Simulation summary

When hole transport in CuPO₃ (R3̄, rhombohedral) is calculated with HSE06 + spin-orbit coupling (remark: The holes are so heavy that they may hop rather than move in bands, which the calculation assumes), the 600 K Seebeck coefficient when doped to 1e+18 carriers per cubic centimeter is 849 μV K⁻¹, the 600 K Seebeck coefficient when doped to 1e+19 carriers per cubic centimeter is 651 μV K⁻¹, the 600 K Seebeck coefficient when doped to 1e+20 carriers per cubic centimeter is 452 μV K⁻¹ and the 600 K Seebeck coefficient when doped to 1e+21 carriers per cubic centimeter is 249 μV K⁻¹.
We ran HSE06 + spin-orbit coupling on electrons in BaTi(PO4)2 (C2/m) and found that its 600 K Seebeck coefficient when doped to 1e+18 carriers per cubic centimeter is -768 μV K⁻¹, its 600 K Seebeck coefficient when doped to 1e+19 carriers per cubic centimeter is -570 μV K⁻¹, its 600 K Seebeck coefficient when doped to 1e+20 carriers per cubic centimeter is -371 μV K⁻¹ and its 600 K Seebeck coefficient when doped to 1e+21 carriers per cubic centimeter is -168 μV K⁻¹.
When electrons in RbBO2 (R-3c) is calculated with r2SCAN + spin-orbit coupling, the 600 K Seebeck coefficient when doped to 1e+18 carriers per cubic centimeter is -506 μV K⁻¹, the 600 K Seebeck coefficient when doped to 1e+19 carriers per cubic centimeter is -310 μV K⁻¹ and the 600 K Seebeck coefficient when doped to 1e+20 carriers per cubic centimeter is -133 μV K⁻¹.
When holes in ZrCoBi (F-43m) is calculated with r2SCAN + spin-orbit coupling (remark: The undoped crystal's own electrons and holes change the coefficient by 10 μV/K or more up to 10¹⁹ per cm³ at 900 K, and the second set's often at heavier doping and lower temperature too. Those values hang on the gap, and on giving electrons and holes the same relaxation time. HSE06 gives these bands a gap of 1.24 eV), the 600 K Seebeck coefficient when doped to 1e+18 carriers per cubic centimeter is 799 μV K⁻¹, the 600 K Seebeck coefficient when doped to 1e+19 carriers per cubic centimeter is 601 μV K⁻¹, the 600 K Seebeck coefficient when doped to 1e+20 carriers per cubic centimeter is 405 μV K⁻¹ and the 600 K Seebeck coefficient when doped to 1e+21 carriers per cubic centimeter is 222 μV K⁻¹.
When electron transport in Mg₃CdTe₄ (P4̄m2, tetragonal) is calculated with HSE06 + spin-orbit coupling, the 600 K Seebeck coefficient when doped to 1e+18 carriers per cubic centimeter is -361 μV K⁻¹, the 600 K Seebeck coefficient when doped to 1e+19 carriers per cubic centimeter is -176 μV K⁻¹ and the 600 K Seebeck coefficient when doped to 1e+20 carriers per cubic centimeter is -56 μV K⁻¹.
We ran r2SCAN + spin-orbit coupling on electron transport in LaAgMo₂O₈ (I4̄, tetragonal) and found that its 600 K Seebeck coefficient when doped to 1e+18 carriers per cubic centimeter is -700 μV K⁻¹, its 600 K Seebeck coefficient when doped to 1e+19 carriers per cubic centimeter is -501 μV K⁻¹, its 600 K Seebeck coefficient when doped to 1e+20 carriers per cubic centimeter is -304 μV K⁻¹ and its 600 K Seebeck coefficient when doped to 1e+21 carriers per cubic centimeter is -115 μV K⁻¹.
We ran HSE06 + spin-orbit coupling on holes in Cu2SiSe3 (Cmc21) and found that its 600 K Seebeck coefficient when doped to 1e+18 carriers per cubic centimeter is 663 μV K⁻¹, its 600 K Seebeck coefficient when doped to 1e+19 carriers per cubic centimeter is 466 μV K⁻¹, its 600 K Seebeck coefficient when doped to 1e+20 carriers per cubic centimeter is 274 μV K⁻¹ and its 600 K Seebeck coefficient when doped to 1e+21 carriers per cubic centimeter is 112 μV K⁻¹.
We ran HSE06 + spin-orbit coupling on electrons in Ba2YAg5S6 (C2/m) and found that its 600 K Seebeck coefficient when doped to 1e+18 carriers per cubic centimeter is -533 μV K⁻¹, its 600 K Seebeck coefficient when doped to 1e+19 carriers per cubic centimeter is -338 μV K⁻¹, its 600 K Seebeck coefficient when doped to 1e+20 carriers per cubic centimeter is -160 μV K⁻¹ and its 600 K Seebeck coefficient when doped to 1e+21 carriers per cubic centimeter is -35 μV K⁻¹.
We ran r2SCAN + spin-orbit coupling on holes in BaSi7N10 (Pc) and found that its 600 K Seebeck coefficient when doped to 1e+18 carriers per cubic centimeter is 733 μV K⁻¹, its 600 K Seebeck coefficient when doped to 1e+19 carriers per cubic centimeter is 535 μV K⁻¹, its 600 K Seebeck coefficient when doped to 1e+20 carriers per cubic centimeter is 337 μV K⁻¹ and its 600 K Seebeck coefficient when doped to 1e+21 carriers per cubic centimeter is 143 μV K⁻¹.
We ran r2SCAN + spin-orbit coupling on holes in LaGaTeO6 (P-31c) and found that its 600 K Seebeck coefficient when doped to 1e+18 carriers per cubic centimeter is 830 μV K⁻¹, its 600 K Seebeck coefficient when doped to 1e+19 carriers per cubic centimeter is 632 μV K⁻¹, its 600 K Seebeck coefficient when doped to 1e+20 carriers per cubic centimeter is 434 μV K⁻¹ and its 600 K Seebeck coefficient when doped to 1e+21 carriers per cubic centimeter is 237 μV K⁻¹.
We ran HSE06 + spin-orbit coupling on holes in Ge4Te3Se (R3m) and found that its 600 K Seebeck coefficient when doped to 1e+18 carriers per cubic centimeter is 349 μV K⁻¹, its 600 K Seebeck coefficient when doped to 1e+19 carriers per cubic centimeter is 394 μV K⁻¹, its 600 K Seebeck coefficient when doped to 1e+20 carriers per cubic centimeter is 210 μV K⁻¹ and its 600 K Seebeck coefficient when doped to 1e+21 carriers per cubic centimeter is 61 μV K⁻¹.
When electrons in CuInZrSe3 (Cmcm) is calculated with HSE06 + spin-orbit coupling, the 600 K Seebeck coefficient when doped to 1e+18 carriers per cubic centimeter is -658 μV K⁻¹, the 600 K Seebeck coefficient when doped to 1e+19 carriers per cubic centimeter is -466 μV K⁻¹, the 600 K Seebeck coefficient when doped to 1e+20 carriers per cubic centimeter is -270 μV K⁻¹ and the 600 K Seebeck coefficient when doped to 1e+21 carriers per cubic centimeter is -84 μV K⁻¹.